Simulation summary

DFT (r2SCAN) run on Nb2VRh5 in Pbam finished: states at the Fermi level per eV per atom of its element (Nb 4d) = 0.37, states at the Fermi level per eV per atom of its element (V 3d) = 1.01, states at the Fermi level per eV per atom of its element (Rh 4d) = 0.36
DFT (r2SCAN) run on AgPd8Sr3 in R3m finished: resistivity times mean free path along worst axis = 23.0 ×10⁻¹⁶ Ω m²
DFT (r2SCAN) run on Zn4MnS5 in P3m1 finished: bulk over shear modulus = 2.43, longitudinal sound speed = 5.38 km/s, transverse sound speed = 2.77 km/s, mean sound speed = 3.11 km/s, Debye temperature = 341 K, minimum lattice thermal conductivity = 0.83 W/(m K)
DFT (r2SCAN) run on AcCsF6Rb2 in C2/m finished: r2SCAN gap without the coupling = 5.99 eV